Calculated properties

Calculations on the P_Se defect (next to 4 Hg) in ZnHg₂Se₃ in P3m1 (substituted fraction x = 1/12) with DFT-r2SCAN yield a substitutional energy of 1.22 eV.

With GAM, we obtain for VTi₂O₅ in C2/c a highest spin magnetic moment among all atomic sites of 2.238 μ_B.

With DFT-r2SCAN, we obtain for VTaGe(100) surface in P4/nmm (thickness t = 3.6 Å) a density of states within about 0.2 eV of the Fermi energy of 0.933 states/eV per atom.

With rev-vdW-DF2, we obtain for the Te_As defect (site 1 of 5) in GaIn₅As₅Sb in Cm (substituted fraction x = 1/15) (remark: doubtful: it includes the strain energy of another functional's geometry) a substitutional energy of 0.06 eV.

With PET-MAD-S 1.6 (machine-learned potential), we obtain for the Cd_Ga defect in Ga₂Mg₅Ca in Immm (substituted fraction x = 1/6) (remark: doubtful: it relaxed to a cell whose proportions differ from the given one's by over 8%) a substitutional energy of 0.50 eV.

Calculations on the V_Sb⁰ defect (site 3 of 3) in Al₅GaAs₃Sb₃ in Cm (24-atom supercell) with DFT-r2SCAN (remark: doubtful: the moment doesn't fit the electron count, so bands are partly filled on this k-mesh) yield a total spin moment per cell of 0.777 μ_B and a highest spin magnetic moment among all atomic sites of 0.066 μ_B.

Calculations on the (11-20) surface of HgZn4S2Te3 in R3m (4.1 Å film) with DFT-r2SCAN yield a conduction band minimum below the vacuum level of 3.24 eV.

With DFT-HSE06, we obtain for the (11-20) surface of Mn3Fe2Co2 in R3m (3.6 Å film) a magnetic moment per atom of 3.08 μB per atom.

Calculations on the Te_S defect in rock salt YS in Fm3̄m (substituted fraction x = 1/16) with DFT (LDA) yield a substitutional energy of 2.49 eV.

With DFT-HSE06, we obtain for a neutral Se vacancy in Sc4SeS3 in Cmmm (32-atom cell) a density of states within about 0.4 eV of the Fermi energy of 0.395 states/eV per atom.

With DFT-r2SCAN, we obtain for HgAgRbSe₂ in I4̄m2 a shear modulus (VRH average) of 7.51 GPa, a VRH-averaged elastic modulus E of 20.63 GPa, a polycrystalline Poisson's ratio ν (Hill average) of 0.373, an isotropic aggregate V_P of 2.376 km/s, a transverse elastic wave velocity in the polycrystal of 1.068 km/s and a Debye temperature from elastic constants of 118.3 K.

With mTASK, we obtain for Ag2Au3Sn in C2 a computed band gap of 0.00 eV.

Calculations on Al substituting for Si (site 3 of 10) in Si5C in Cm (1 in 30) with DFT-r2SCAN yield a density of states within about 0.4 eV of the Fermi energy of 0.062 states/eV per atom.

Calculations on the V_S⁰ defect (site 3 of 4) in Pb₈S₅Se₃ in P2/m (32-atom supercell) with DFT-HSE06 yield a computed highest occupied to lowest unoccupied eigenvalue gap of 0.000 eV.

Calculations on GaAl3As2SbP in Pm with PET-OMAD-S+D3(BJ) (machine-learned potential) yield a bulk modulus B of 70 GPa.

With DFT-PBEsol, we obtain for the Nb_Ta defect in W₇Ta in P4̄m2 (substituted fraction x = 1/4) a substitutional energy of 0.11 eV.